r²SCAN+rVV10 predicts that IrGeTe4 (space group No. 10) has a Debye temperature from elastic wave velocities of 224.5 K.
r2SCAN meta-GGA gives ZrNi3Si2 (space group C2/m) an atomic volume of 13.0 Å^3/atom.
HSE06+D3(BJ) gives C4H6N4O3S2 (space group No. 2) (pressure: 6 GPa) a calculated band-gap energy of 4.13 eV.
r²SCAN-L predicts that ordered Mg2Hf0.5Ti0.5O4 (space group No. 2) (remark: doubtful: it includes the strain energy of another functional's geometry) has a formation energy per atom of -3.08 eV per atom.
HSE06 hybrid DFT predicts that ordered Cs2Sr0.5Ca0.5MgBi2 (space group No. 40) has a calculated band-gap energy of 1.19 eV.
evGW0@r²SCAN gives Sr3MoO6 (space group C2/m) (-2.25% uniaxial strain along [010]) a calculated band-gap energy of 4.22 eV.
HSE06+BSE predicts that Cs2TeO2F4 (space group No. 139) (pressure: 2 GPa) has an Eb^exc of the direct-exciton ground state of 2.853 eV and an energy of the first bright exciton of 3.084 eV.
HSE06+D3(BJ) predicts that ordered SnTaTe0.25Se0.75 (space group No. 107) (+2% (001) biaxial strain) has a calculated band-gap energy of 0.00 eV.
DFT (PBEsol) gives Co3Ti2Y (space group No. 123) (remark: doubtful) a D(E) averaged from about 0.2 eV below to about 0.2 eV above EF of 0.938 states/eV per atom.
vdW-DF-cx gives cementite-type Ni3C a D(E) averaged from about 0.4 eV below to about 0.4 eV above EF of 0.702 states/eV per atom.
BEEF-vdW gives NiCo3Y2Si4 (space group No. 21) (remark: doubtful: it includes the strain energy of another functional's geometry) a formation energy per atom of -0.78 eV per atom.
r²SCAN-L predicts that Al2Bi2BaO7 (space group No. 155) (-2% uniaxial deformation along [0001]) has an atomic volume of 17.5 Å^3/atom.